detailed balance with unit sticking on r²SCAN+rVV10//rev-vdW-DF2 run on SiHI3 adsorbed on Si/Ti-terminated C54-TiSi2(131) (axes a < b < c) (remark: the same calculation in rev-vdW-DF2 missed its lab check on binding energies; some starts fell apart, so it may be short-lived) finished: log10 of the desorption rate constant in s⁻¹ (200 °C) = -12.6, log10 of the desorption rate constant in s⁻¹ (300 °C) = -7.5, log10 of the desorption rate constant in s⁻¹ (400 °C) = -4.0
detailed balance with unit sticking on rev-vdW-DF2 run on RhCl(PF3)2 adsorbed on Rh(100) (remark: this method missed its lab check on binding energies; a bond is so stretched that an adsorbate may be little more than its pieces; some starts fell apart, so it may be short-lived) finished: log10 of the desorption rate constant in s⁻¹ (200 °C) = -24.0, log10 of the desorption rate constant in s⁻¹ (300 °C) = -16.8, log10 of the desorption rate constant in s⁻¹ (400 °C) = -11.8
detailed balance with unit sticking on optB88-vdW//rev-vdW-DF2 run on AlH(CH3)Cl adsorbed on Al/Cu-terminated η2-CuAl(001) (axes b < c < a) (remark: the same calculation in rev-vdW-DF2 missed its lab check on binding energies) finished: log10 of the desorption rate constant in s⁻¹ (200 °C) = -3.9, log10 of the desorption rate constant in s⁻¹ (300 °C) = -0.2, log10 of the desorption rate constant in s⁻¹ (400 °C) = 2.4
detailed balance with unit sticking on rev-vdW-DF2 run on Cu(P(CH3)3)(acac) adsorbed on Al/Cu-terminated θ-CuAl2(101), acac: acetylacetonate (remark: this method missed its lab check on binding energies; some starts fell apart, so it may be short-lived) finished: log10 of the desorption rate constant in s⁻¹ (200 °C) = -9.1, log10 of the desorption rate constant in s⁻¹ (300 °C) = -4.3, log10 of the desorption rate constant in s⁻¹ (400 °C) = -0.9
detailed balance with unit sticking on r²SCAN+rVV10//rev-vdW-DF2 run on AlH2(N(CH3)2) adsorbed on Al-terminated Ni2Al3(10-11) (remark: the same calculation in rev-vdW-DF2 missed its lab check on binding energies) finished: log10 of the desorption rate constant in s⁻¹ (200 °C) = -11.7, log10 of the desorption rate constant in s⁻¹ (300 °C) = -6.5, log10 of the desorption rate constant in s⁻¹ (400 °C) = -3.0
detailed balance with unit sticking on optB88-vdW//rev-vdW-DF2 run on SiBr₂Cl₂ adsorbed on silicon-terminated ZrSi₂(021) (lattice axes c < a < b) (remark: the same calculation in rev-vdW-DF2 missed its lab check on binding energies) finished: log10 of the desorption rate constant in s⁻¹ (200 °C) = 11.5, log10 of the desorption rate constant in s⁻¹ (300 °C) = 12.4, log10 of the desorption rate constant in s⁻¹ (400 °C) = 12.9
detailed balance with unit sticking on optB88-vdW//rev-vdW-DF2 run on cyclo[C(CH₂CH₃)(SiI₃)CHCHCHCH] on Ni/Si-terminated NiSi(010) (b < a < c) (remark: the same calculation in rev-vdW-DF2 missed its lab check on binding energies) finished: log10 of the desorption rate constant in s⁻¹ (200 °C) = -1.9, log10 of the desorption rate constant in s⁻¹ (300 °C) = 2.0, log10 of the desorption rate constant in s⁻¹ (400 °C) = 4.7
detailed balance with unit sticking on optB88-vdW//rev-vdW-DF2 run on Al(CH3CH(CH2)CH3)2(acac) adsorbed on Al-terminated NiAl(100), acac: acetylacetonate (remark: the same calculation in rev-vdW-DF2 missed its lab check on binding energies) finished: log10 of the desorption rate constant in s⁻¹ (200 °C) = -17.5, log10 of the desorption rate constant in s⁻¹ (300 °C) = -10.7, log10 of the desorption rate constant in s⁻¹ (400 °C) = -6.0
detailed balance with unit sticking on rev-vdW-DF2 run on CH₃CHO adsorbate on the Al/Ru-terminated RuAl(110) facet (remark: this method missed its lab check on binding energies) finished: log10 of the desorption rate constant in s⁻¹ (200 °C) = 1.5, log10 of the desorption rate constant in s⁻¹ (300 °C) = 4.3, log10 of the desorption rate constant in s⁻¹ (400 °C) = 6.3
detailed balance with unit sticking on RPBE//rev-vdW-DF2 run on CH₃I adsorbed on the (110) facet of tetragonal-phase MoSi₂ terminated by molybdenum and silicon (remark: the same calculation in rev-vdW-DF2 missed its lab check on binding energies) finished: log10 of the desorption rate constant in s⁻¹ (200 °C) = 12.2, log10 of the desorption rate constant in s⁻¹ (300 °C) = 12.6, log10 of the desorption rate constant in s⁻¹ (400 °C) = 12.9
detailed balance with unit sticking on r²SCAN+rVV10//rev-vdW-DF2 run on Al(C₂H₅)₂Cl adsorbed on Al-terminated D023-ZrAl₃(110) (remark: the same calculation in rev-vdW-DF2 missed its lab check on binding energies; some starts fell apart, so it may be short-lived) finished: log10 of the desorption rate constant in s⁻¹ (200 °C) = -0.4, log10 of the desorption rate constant in s⁻¹ (300 °C) = 2.7, log10 of the desorption rate constant in s⁻¹ (400 °C) = 4.9
detailed balance with unit sticking on r²SCAN+rVV10//rev-vdW-DF2 run on SiCl3CH3 adsorbed on Co/Si-terminated CoSi2(110) (remark: the same calculation in rev-vdW-DF2 missed its lab check on binding energies) finished: log10 of the desorption rate constant in s⁻¹ (200 °C) = 11.1, log10 of the desorption rate constant in s⁻¹ (300 °C) = 11.9, log10 of the desorption rate constant in s⁻¹ (400 °C) = 12.4
detailed balance with unit sticking on RPBE//rev-vdW-DF2 run on Ni(CH₂CHCH₂)₂ on Ni-terminated δ-Ni₂Si(100), axes b < a < c (remark: the same calculation in rev-vdW-DF2 missed its lab check on binding energies) finished: log10 of the desorption rate constant in s⁻¹ (200 °C) = 3.8, log10 of the desorption rate constant in s⁻¹ (300 °C) = 6.3, log10 of the desorption rate constant in s⁻¹ (400 °C) = 8.0
detailed balance with unit sticking on rev-vdW-DF2 run on HI(ads) on Pt(111) (remark: this method missed its lab check on binding energies; some starts fell apart, so it may be short-lived) finished: log10 of the desorption rate constant in s⁻¹ (200 °C) = 7.3, log10 of the desorption rate constant in s⁻¹ (300 °C) = 8.5, log10 of the desorption rate constant in s⁻¹ (400 °C) = 9.3
detailed balance with unit sticking on optB88-vdW//rev-vdW-DF2 run on Sc(Me-amd)Cp2 adsorbed on Sc/Si-terminated ScSi(010) (axes c < a < b), Me-amd: N,N'-dimethylacetamidinate (remark: the same calculation in rev-vdW-DF2 missed its lab check on binding energies; an adsorbate's ring lies on the surface, and has nearly left its metal; some starts fell apart, so it may be short-lived) finished: log10 of the desorption rate constant in s⁻¹ (200 °C) = -7.7, log10 of the desorption rate constant in s⁻¹ (300 °C) = -2.6, log10 of the desorption rate constant in s⁻¹ (400 °C) = 1.0